First-principles data

* MoGeSb [#59]: r2SCAN meta-GGA mass density 8.77 g/cm3, energy above the lowest-energy combination of other phases 128 meV per atom, cohesive energy 3.99 eV per atom, total density of states (TDOS) at E_F 0.39 per eV per atom